- clean (110) surface of GaP, etch step *Ga + *PH2 + HBr(g) → *Ga-Br + PH3(g) (HBr turning PH2 into PH3; once the site has reacted with 2 HBr), surface unit cell of 1.25 nm²: r²SCAN+rVV10 (remark: not checked against measurements; a higher saddle may lie on the way; the saddle covers only a later part of the step) activation energy E_a, referenced to the adsorbed state 0.78 eV, relative energy of the transition state, with the separated reactants as zero 0.22 eV
- reaction Cu(P(CH3)3)(acac)* → Cu(P(CH3)3)* + acac* on Al-terminated θ-CuAl2(001) precovered with 8.2 O per nm², 1.83 nm² cell, acac: acetylacetonate: optB88-vdW//rev-vdW-DF2 (remark: the same calculation in rev-vdW-DF2 missed its lab check on clean surfaces' barriers; the layer has a lower arrangement that the search missed; the saddle has no imaginary mode on a rigid slab; the surface itself rearranges; counts from the reactant's rearranged layer; the search may have missed a lower arrangement of the layer; any barrier to entering the layer is left out; the saddle is mainly another motion than the bond's breaking) transition-state energy relative to the gas-phase reactant -3.76 eV